Calculated properties

According to HSE06 hybrid DFT, vanadium (V, which isn't a vacancy) on Al's site in GaAlSb2 [P-4m2] (an ordered alloy) has a d_min(V–Sb), q = 0 of 2.67 angstrom, a displacement of V from the lattice site in charge state 0 of 0.04 angstrom, a d_min(V–Sb), q = -1 of 2.70 angstrom and a displacement of V from the lattice site in charge state -1 of 0.15 angstrom.